Q: What does GGA-PBEsol give for substitutional Zn on the Ag site in Hf₃Mn₂Ag in P4/mmm, No. 123 (1/4 substitution)?
A: The N(E) within ~0.4 eV of E_F is 0.904 states/eV per atom.